1. Rb2BeO2 in Ibam, orthorhombic: r2SCAN meta-GGA net spin moment 0.0 μB per atom
2. RbIO3 (rubidium iodate) in R3m, rhombohedral: r2SCAN meta-GGA bulk modulus K 27 GPa
3. Na2Mn2MoN4 in I-42m, tetragonal: r2SCAN meta-GGA atomic volume 16 Å^3/atom
4. AuWS2 in P63/mmc, hexagonal: GGA-PBE net spin moment 0.0 μB per atom
5. GeH2Cl2 in Cmc21, orthorhombic: r2SCAN+D4 net spin moment 0.0 μB per atom
6. ReP2H8I6 in Fm-3m: r2SCAN+rVV10 net spin moment 0.0 μB per atom
7. Sr2BiH in P4/mmm, tetragonal: r2SCAN meta-GGA atomic volume 31 Å^3/atom
8. ThCBr in C2/m, monoclinic: r2SCAN+rVV10 ρ 7.63 g/cm3, formation energy with respect to competing phases -85 meV per atom, cohesive energy of the solid 6.44 eV atom⁻¹, DOS at the Fermi level 0.38 per eV per atom
9. LiFeO2 (lithium iron(III) oxide) in I-42d, tetragonal, neutral oxygen vacancy: r2SCAN+U neutral vacancy formation energy E_f for the highest-electronegativity element 4.17 eV, change in total cell magnetization due to one vacancy 0.00 Bohr magnetons
10. ScMnP in P-62m, hexagonal: r2SCAN meta-GGA ΔEf -1.1 eV atom⁻¹
11. CsBaSb in Pnma, orthorhombic: r2SCAN meta-GGA net spin moment 0.0 μB per atom
12. GeSi2O6 in I-42m, tetragonal: GGA-PBE atomic volume 20 Å^3/atom